monoclinic PtSn3Zr2Se6Te6 in Cm; rVV10; average distance d_avg from Pt to the 6 nearest atoms: 2.679 Å; average distance d_avg from Sn to the 6 nearest atoms: 2.829 Å
monoclinic Al8Cu2PtNiEu4 in Cm; PBEsol; average distance d_avg from Pt to the 6 nearest atoms: 2.561 Å; average distance d_avg from Ni to the 6 nearest atoms: 2.472 Å
PdPt2NiS8 in C2/m; HSE06+D3; average distance d_avg from Pt to the 6 nearest atoms: 2.360 Å; average distance d_avg from Pd to the 6 nearest atoms: 2.362 Å
PdPt7Te12 in Pm; PBEsol; average distance d_avg from Pt to the 6 nearest atoms: 2.673 Å; average distance d_avg from Pd to the 6 nearest atoms: 2.687 Å